DFT results

| formula | symmetry | case | functional | remark | result |
|---|---|---|---|---|---|
| bare, unpassivated (-111) surface of the monoclinic polymorph of ZrO2 | - | C atom (bonded to 3 H and C) of intact adsorbed EtCOOH, adsorbed at a surface density of 0.75 × 10¹⁴ per cm² | r2SCAN ΔSCF on r2SCAN+rVV10 geometries | its lab check passed, but had no case like this; at best metastable, as a reacted form is lower; a bond of the surface opens | binding energy Eb of the carbon 1s level with respect to the vacuum level of the surface without adsorbates (calibrated to one measured line) 289.75 eV |
| rutile tin dioxide | P42/mnm | Tc(Sn), charge +1, spin 1, about C2h symmetry, nucleus: Tc with 6 O at 1.94 to 1.99 Å, part of the defect and with the most spin | HSE06 | transition-metal guests' couplings missed their lab check; the orbital term is left out, and may be large | isotropic ⁹⁹Tc hyperfine coupling a -305 MHz; ⁹⁹Tc dipolar hyperfine constant b (A∥ = a + 2b) 60.4 MHz |